DFT results

| Formula | Symmetry | Theory | Remark | net magnetization [μ_B/atom] |
|---|---|---|---|---|
| Rh2GaAl | P4/mmm | r2SCAN | - | 0.00 |
| calcium gallium oxide (Ca₃GaO) | Pm3̄m | r2SCAN | - | 0.00 |
| lanthanum terbium gold arsenide (La₂TbAu₂As₄) | P4/nmm | r2SCAN | 4f moments left out | 0.00 |
| Pd4GaAl4 | R-3m | PBEsol | - | 0.00 |
| TaNb8C3P5SBr | P3m1 | r2SCAN+D4 | - | 0.00 |
| potassium iridium oxide (K₁₂Ir₄O₁₇) | Pmm2 | r2SCAN | the magnetic order is undecided | 0.12 |
| Sn₃MoTe₃O₂F₁₆ | C2 | r2SCAN+rVV10 | - | 0.00 |
| samarium platinum germanide (SmPt₃Ge) | P4mm | r2SCAN | 4f moments left out | 0.00 |
| sodium zinc aluminum phosphide (Na₂Zn₂Al₇P₉) | Imm2 | r2SCAN+rVV10 | - | 0.00 |
| NaTaSe2 | P-6m2 | r2SCAN+rVV10 | - | 0.00 |
| lithium aluminum oxide (LiAlO₂) | P4₁2₁2 | HSE06 | - | 0.00 |
| Zr₃O₄S₂ | I4/mmm | HSE06 | - | 0.00 |
| CuAlP4 | P42/n | r2SCAN+rVV10 | - | 0.00 |
| Fe₂TiGa intermetallic | Fm3̄m | r2SCAN | - | 0.93 |
| CsPb3O6 | Cmcm | r2SCAN | - | 0.00 |
| PbSnCl₂F₄ | Cm | r2SCAN+rVV10 | - | 0.00 |
| LaNiRhGa2 | P4/nmm | r2SCAN | - | 0.00 |
| sodium magnesium rhodium fluoride (Na₁₅MgRh₈F₄₈) | P312 | r2SCAN | the magnetic order is undecided | 0.07 |
| Cs₂Ba₄Sc₂₀Hf₂Ge₆N₁₇ | I4/mmm | r2SCAN | - | 0.00 |
| Rh₂Si₃Te₃ | R3̄ | r2SCAN+rVV10 | - | 0.00 |
| radium copper titanium sulfide (RaCu₂TiS₄) | Ama2 | r2SCAN+rVV10 | - | 0.00 |
| niobium tungsten oxide (Nb₂WO₈) | Pmn2₁ | r2SCAN | - | 0.00 |
| Si₃C₃H | R3̄m | r2SCAN+rVV10 | - | 0.00 |
| BiOS | I4/mmm | r2SCAN+rVV10 | - | 0.00 |
| Li3Ni2TiO6 | C2 | r2SCAN+U | - | 0.00 |
| Ba23HgMo8O48 | P-1 | r2SCANh | - | 0.00 |
| cobalt nickel gallium germanide (Co₃Ni₂Ga₄Ge₂) | Immm | r2SCAN | - | 0.23 |
| TlCa₆La₅Ga₁₈O₆S₃₆ | P1 | HSE06 | - | 0.00 |
| K2C3O3N3H | Cmcm | r2SCAN | - | 0.00 |
| Ca2In2O5 | Pnma | HSE06 | - | 0.00 |
| lead tantalum oxide (PbTa₇O₁₉) | P6̄c2 | r2SCAN | - | 0.00 |
| SrCaLaBiO₆ | Pc | r2SCAN | - | 0.00 |